compound & case & method & remark & result \\
\hline
amorphous InGaZnO4 & reaction In-O + H2 → In-H + H-O of one molecule with one In-O bond, at one 2.19 Å bond picked as typical, with the attacked In bonded to 6 O, and the leaving O to 4 In at angles of 108°, 112° and 139° to the bond & r2SCAN+rVV10 & a learned potential made the glass & calculated zone-center band gap of the bare supercell before adding the molecule 1.49 eV; calculated reactant-state energy gap of the cell at the Gamma point (molecule alongside) 1.58 eV \\
a-La2Si2O7 & reaction La-O + H2S → La-SH + H-O of one molecule with one La-O bond, at one 2.43 Å bond picked as typical, with the attacked La bonded to 6 O, and the leaving O to 1 Si and 2 La at angles of 116° and 136° to the bond & PBE0-D3(BJ) on r2SCAN+rVV10 geometries & a learned potential made the glass; the attacked bond doesn't fully break; a higher saddle may lie on the way & calculated Γ-point band gap of the cell at the transition state 5.78 eV \\